Computed values

Al$_{12}$Mn [Im$\bar{3}$, no. 204], Si$_{\mathrm{Mn}}$ center, site fraction 1/4 by r²SCAN (remark: doubtful) => substitution energy 3.19 eV
Fe$_3$Ni$_2$ [Pmna, no. 53] by PBEsol (remark: without LO-TO splitting) => highest zone-center phonon frequency 331 cm-1
La$_2$O$_6$SnSr [P2$_1$/c, no. 14], Al$_{\mathrm{Sn}}$ center, site fraction 1/4 by PBEsol => net spin moment of the cell 1 μB, largest spin moment on one atom 0.187 μB
NaRhSe$_2$ [R$\bar{3}$m, no. 166], (11$\bar{2}$0) surface, t$_{film}$ = 7.6 Å by r²SCAN => surface energy 0.87 J/m2
CNb$_2$S MAX phase [P6$_3$/mmc, no. 194], neutral He$_{\mathrm{i}}$ center, 32-atom simulation cell, with respect to the elemental phases by rSCAN (remark: doubtful: it includes the strain energy of another functional's geometry) => formation energy 3.40 eV
Sr3Mg2Al4 [C2/m], (010) surface, 7.2 Å film by HSE06 => density of states within about 0.2 eV of the Fermi level 0.491 states/eV per atom
Pt8Ag [I4/mmm], (100) surface, 5.0 Å film by r²SCAN => work function 5.55 eV
Ta2Nb2V3C7 [R-3m] by PET-OMat-S (machine-learned potential) => bulk modulus 287 GPa
Co$_2$Ge$_2$Pd [P4/mbm, no. 127], (100) surface, t$_{film}$ = 10.2 Å by r²SCAN (remark: doubtful) => density of states within about 0.2 eV of the Fermi level 0.554 states/eV per atom, spin polarisation near the Fermi level -8.05 %, largest spin moment on one atom 1.760 μB
NbPtS$_8$Sn$_2$ [P2/m, no. 10] by HSE06+D3(BJ) => calculated band gap 0.00 eV
Mo$_2$NbReS$_8$ [Pmm2, no. 25], neutral V$_{\mathrm{Mo}}$ center (site 1 of 2), 24-atom host supercell by HSE06+D3(BJ) => density of states within about 0.4 eV of the Fermi level 0.439 states/eV per atom
Mo3ReS6Te2 [P1, No. 1], arsenic-for-sulfur substitution (AsS) (site 6 of 6), on 1 of 12 sublattice sites by HSE06+D3(BJ) (remark: doubtful: it includes the strain energy of another functional's geometry) => substitution energy 0.71 eV